Cu3AlS3 (space group R-3) was studied in HSE06, where its computed least direct gap equals 1.75 eV, its density equals 4.77 g/cm³ and its energy above competing phases equals 149 meV/atom.

NaCu(CN)2 (space group #194) was studied in r2SCAN, where its volume equals 16 Å³/atom.

Within r²SCAN+rVV10, Ta3CN (space group #186) is found to have a formation energy of -0.9 eV/atom.

GdRhPd5Bi (space group #123) was studied in r2SCAN, where its volume equals 17 Å³/atom.

LiAg2TaTe4 (space group #111) was studied in r²SCAN+rVV10, where its computed least direct gap equals 1.16 eV.

Sr2CoH6 (space group Fm-3m) was studied in r2SCAN, where its volume equals 11 Å³/atom.

InAl2P3 (space group #156) was studied in r²SCANh, where its volume equals 22 Å³/atom.

Li3Ca2Cu2As3 (space group #194) was studied in HSE06, where its computed least direct gap equals 1.50 eV.